According to r²SCAN ΔSCF on r²SCAN+rVV10 geometries, a surface Ta atom (bonded to 5 N, and to Cl of the adsorbate; 0.7 Å below the adsorbate-free surface's top heavy atom; one of 2 alike) beside intact adsorbed TiCl4 on clean c-TaN(100) with a distorted structure (coverage = 0.65/nm2) (remark: its lab check passed, but had no case like this; the thin slab distorts; the surface is metastable, as it has a lower form; the slab is probably too thin, so it may be 0.4 eV off) has a Ta 4f7/2 relative binding energy (substrate line set to zero) of 0.08 eV, an initial-state contribution to the substrate-referenced tantalum 4f7/2 binding-energy shift of -0.03 eV and a Ta 4f7/2 XPS shift due to final-state effects, measured from the substrate's own peak of 0.11 eV.